Formula & Space group & Case & Method & Calculated band gap [eV] & expt. \\
\hline
WSi3C4 & Cm & (010) surface, 4.6 Å film & DFT-PBEsol & 0.00 & - \\
Ti$_{5}$Mo (001) surface & P-1, #2 & 6.6 Å thick film & WC & 0.00 & - \\
LaCoPdP$_{2}$ & P4/nmm, #129 & - & HSE12 & 0.00 & - \\
InSb (101) surface & P4$_{2}$/mnm, #136 & 12.0 Å thick film & DFT-r2SCAN & 0.86 & bulk InSb (F-43m): band gap = 0.17 eV (298 K) \\
Y4RuNi3 & P4/mmm & (110) surface, 7.1 Å film & DFT-HSE06 & 0.00 & - \\
TiTaSn & - & (001) slab, ~7 Å thick, outermost Sn replaced by Pb & HISS & 0.00 & - \\
FePt$_{4}$Pd (110) surface & P4/mmm, #123 & 7.7 Å thick film & PBEsol+DMFT & 0.00 & - \\
SrAg$_{2}$InGa (010) surface & Imm2, #44 & 4.5 Å thick film & DFT-HSE06 & 0.00 & - \\
IrSbS & Pca2$_{1}$, #29 & - & GW (G0W0@r2SCAN) & 1.51 & - \\
Ca$_{3}$SeTe$_{2}$ & P-3m1, #164 & - & DFT-PBEsol & 1.29 & - \\
ordered Ga$_{0.5}$Al$_{0.5}$As$_{0.25}$Sb$_{0.75}$ & Cm, #8 & - & DFT-PBEsol & 0.00 & - \\
InSn$_{3}$Se$_{4}$ (110) surface & P4/mmm, #123 & 5.9 Å thick film & DFT (LDA) & 0.00 & - \\